Simulation summary

formula, symmetry, system, method, remark, result
gas-phase oxidative addition Ru(chd)(CO)2 + NH3 → RuH(NH2)(chd)(CO)2, -, "chd: 1,3-cyclohexadiene", ωB97M-V//ωB97X-D3(BJ), "this method missed its lab check on activation energies; part of the path wasn't followed, so the barrier may be higher", activation enthalpy at 298 K relative to the separated reactants on the singlet surface 90.6 kJ mol⁻¹
amorphous HfO2 with 6.7 OH per nm², -, "dichlorobis(cyclopentadienyl)hafnium adsorbed on a full inhibitor layer of acetylacetone (enol) (bound by Hacac + OH* → C5H7O2* + H2O; 3.3 per nm²), less one molecule per cell,, 1.19 nm² cell", transition-state theory on r2SCAN+rVV10, not checked against measurements; one patch of a glass that a learned potential made; with estimated vibrations, "Arrhenius activation energy of molecular desorption at 250 °C 0.56 eV; log10 of the prefactor of molecular desorption in s⁻¹ at 250 °C 17.6; 150 °C rate constant for desorption as the intact molecule, as log10(k/s⁻¹) 10.9; 250 °C rate constant for desorption as the intact molecule, as log10(k/s⁻¹) 12.2; 350 °C rate constant for desorption as the intact molecule, as log10(k/s⁻¹) 13.1"
amorphous 1:3:2 indium-gallium-zinc oxide, -, "O atom (neighbours Ga at 1.91 Å (which has 5 O), Zn at 1.94 Å (4 O), In at 2.02 Å (5 O)), quenched, defect-free, sample ID 1, 1 eV broadening applied, energy calibrant: measured ZnO peak", r2SCAN with a full core hole, not checked against measurements; a learned potential made the glass, O K-edge absorption intensity at the top of peak 1 of 2 (as a cross section) 0.81 Mb; O K-edge XAS peak cross-section (peak 2 of 2) 0.84 Mb
Ti2AlC, P63/mmc, interstitial Cu diffusion, HSE06 on r2SCAN geometries, not checked against measurements; a hybrid on so coarse a k-mesh is unreliable in a metal, activation energy for migration within the (001) plane 0.64 eV
[Au(H2O)4]³⁺(aq) + C2H2N3⁻(aq) ⇌ [Au(C2H3N3)(OH)(H2O)2]²⁺(aq) + H2O, -, "ligand, in any protonation state: 1,2,4-triazole", ωB97M-V/C-PCM//B3LYP-D4 with no outer waters, the same calculation in ωB97M-V/SMD missed its lab check, decadic logarithm of the complexation constant at 25 °C 64.5
"EtOH adsorbed on bare TiN(111), ending in Ti", -, "molecular adsorbate, areal density 1.08 nm⁻²", vdW-DF2, "the same calculation in r2SCAN+rVV10 missed its lab check; at best metastable, as a reacted form is lower in r2SCAN+rVV10", "adsorption energy, negative when adsorption is favourable -0.93 eV"
reaction Ru(chd)(CO)2* → Ru(CO)2* + chd* on Ru(10-11), -, "chd: 1,3-cyclohexadiene", r2SCAN+rVV10//rev-vdW-DF2, "the same calculation in rev-vdW-DF2 missed its lab check; only an estimate, as no saddle converged", transition-state energy relative to the adsorbed reactant 0.75 eV
"amorphous Si2N2O surface terminated with 1.7 NH2, 3.4 OH and 3.4 NH groups per nm²", -, "band of the rock of NH2 bonded to Si (mixed with the motion of the slab's own bonds; the higher in wavenumber of 2 such; one mode per cell), cell covering 1.2 square nanometres", r2SCAN+rVV10, "such values missed their lab check in r2SCAN+rVV10; one small patch, and a learned potential made the glass", harmonic normal-mode frequency 892 cm-1
clean Si(111)-2×2 with adatoms, -, "band of the symmetric B-H stretch of BH2 bonded to Si (one mode per cell) at the reacting site after the step BH3(g) → BH2* + H* (at an adatom and the nearest rest atom (bare Si and bare Si)), cell covering 1.5 square nanometres", rev-vdW-DF2, the product may have lower forms, harmonic normal-mode frequency 2498 cm-1
gas-phase dissociative electron attachment e⁻ + Si(OH)3(OEt) → Si(OH)2(OEt) + OH⁻, -, -, PBE0-D3(BJ)//ωB97X-D3(BJ), not checked against measurements, thermochemical threshold at 0 K 4.05 eV
amorphous SiO2 with 4.1 OH per nm², -, "reaction O-[C5H15N2Si]* + Hf(NMe2)4 → O-Hf(NMe2)3* + [C5H15N2Si]NMe2 (Hf(NMe2)4 = tetrakis(dimethylamido)hafnium) at a full inhibitor layer of tris(dimethylamino)(methyl)silane (bound by SiMe(NMe2)3 + H* → SiC5H15N2* + C2H7N; 1.4 per nm²), 1.45 nm² cell", r2SCAN+rVV10, not checked against measurements; one patch of a glass that a learned potential made; the slab has a lower form, reaction energy from the separated reactants to the adsorbed products -0.36 eV
clean (110) surface of NiAl, -, "C atom (in CO; bonded to O, and to Ni of the surface) of reacted Mo(CO)6 (split into C5MoO5 (on Al and Ni) and CO (on Ni)), surface coverage 1.08 nm⁻²", r2SCAN ΔSCF on r2SCAN+rVV10 geometries, not checked against measurements; other products may be lower, "C 1s core-level shift (work function of the adsorbate-free surface added) with respect to C bound to O and Mo in gaseous molybdenum hexacarbonyl -2.43 eV; initial-state part of the C 1s shift (relative to C bonded to O and Mo in gaseous hexacarbonylmolybdenum, after adding the adsorbate-free surface's work function) 0.23 eV; final-state (screening) part of the C 1s shift (relative to C bonded to O and Mo in gaseous hexacarbonylmolybdenum, after adding the adsorbate-free surface's work function) -2.66 eV"
clean (110) facet of W, -, "tricarbonyl(trimethylenemethane)ruthenium adsorbed on a full inhibitor layer of acetylacetone (enol) (bound by Hacac → C5H7O2* + ½ H2; 2.7 per nm²), 10 Pa gas pressure, 1.48 nm² cell", transition-state theory on optB88-vdW//r2SCAN+rVV10, not checked against measurements; with estimated vibrations, "log10(equilibrium coverage) of the molecularly adsorbed species at 250 °C, as a fraction of sites and with reactions neglected -8.9"
α-Al2O3, R-3c, "interstitial Cu, charge 0, spin 1/2, about C1 symmetry, nucleus: O with 4 Al at 1.84 to 2.10 Å and 1 Cu at 2.35 Å, 2.1 Å from the atom with the most spin", r2SCAN on HSE06 geometries, this charge is never the stable one; in a test radical the isotropic part was over 25% off the all-electron value, a_iso(¹⁷O) -163 MHz; uniaxial hyperfine constant b of the oxygen-17 nucleus (A∥ = a + 2b) -13.5 MHz
a-InGaZnO4 obtained at a quenching rate of 270 K ps⁻¹, -, "O atom (bonded to 2 In and 2 Zn at 1.96 to 2.20 Å), pristine structure from quench run 6", LAK on r2SCAN geometries, such values missed their lab check; a learned potential made the glass, ¹⁷O C_Q 3.22 MHz
germanium–iodine neutral-atom pair in isolation, -, "different orbitals for different spins, lowest state found", scalar-relativistic r2SCAN, -, spin-squared expectation value ⟨S²⟩ at 0.7 Å 3.76; spin-squared expectation value ⟨S²⟩ at 0.8 Å 0.79; spin-squared expectation value ⟨S²⟩ at 0.9 Å 0.77; spin-squared expectation value ⟨S²⟩ at 1 Å 0.76; spin-squared expectation value ⟨S²⟩ at 1.1 Å 0.76; spin-squared expectation value ⟨S²⟩ at 1.2 Å 0.76
rutile cell of 8 TiO2 formula units with 2 Ti replaced with Sc and 1 O atom removed, -, "(101) film strained to lattice-match SnO2, minimum-energy configuration among those sampled, P1 space group, ideal rutile coordinate system", PBEsol on r2SCAN+rVV10 geometries, not checked against measurements, average BEC of O along a -2.62 e; average Born dynamical charge of O along b -2.64 e; Born effective charge along c averaged over all O ions -3.12 e
4H-SiC, P63mc, "B incorporated on the Si sublattice next to B incorporated on the C sublattice, 4H polytype, charge -1, spin 1/2, on the hexagonal site of Si and the quasi-cubic site of C, about Cs symmetry, nucleus: Si with 3 C at 1.89 to 1.91 Å and 1 B at 1.94 Å, 1.94 Å from the atom with the most spin", HSE06, the isotropic part lacks core polarization, weakest principal silicon-29 hyperfine coupling 12.3 MHz; median-magnitude eigenvalue of A(²⁹Si) 14.4 MHz; ²⁹Si HF tensor principal value Aii (largest in magnitude) 15.9 MHz
the aqueous equilibrium [In(H2O)6]³⁺ + C6H4O2²⁻ ⇌ [In(C6H4O2)(H2O)4]⁺ + 2 H2O, -, "ligand, in any protonation state: catecholate", r2SCAN-D4/SMD//B3LYP-D4 with no outer waters, the same calculation in ωB97M-V/SMD missed its lab check; the method's mean absolute error on like measurements is 8.8 log units, decadic logarithm of the complexation constant at 25 °C 38.2
a single Co adatom on Cu(100) with Ni in a quarter of its top layer, -, -, r2SCAN+rVV10, the added element's arrangement is assumed, exchange-reaction energy with a surface atom -0.104 eV
gaseous SiCpH3, -, name: (cyclopentadienyl)silane, ωB97M-V without VV10//ωB97X-D3(BJ), not checked against measurements, rotationally averaged electronic polarisability in the static limit 12.6 Å3
rutile TiO2, P42/mnm, N incorporated on the O sublattice, HSE06, an unsure finite-size correction; the host's gap is unsure; not checked against measurements, trap level Et − Ev (5+/4+) 1.31 eV; trap depth Ec − Et (5+/4+) 2.09 eV
O-vacancy defect near the interface between SiO2 and Si(110), -, "in a-SiO2 3.5 Å from interface 1, at a site bound to 2 Si, Fermi energy at the Si valence-band edge, against the isolated O2 molecule", HISS, one site in one model; not checked against measurements, "formation energy, charge state +1 7.66 eV; formation energy, charge state 0 6.08 eV"
gas-phase dissociation BCl2(OtBu)⁻ → BCl2 + OtBu⁻, -, -, ωB97M-V//ωB97X-D3(BJ), not checked against measurements; the ion is at best metastable; a dipole-bound anion wouldn't show in this basis, dissociation energy at 0 K 3.73 eV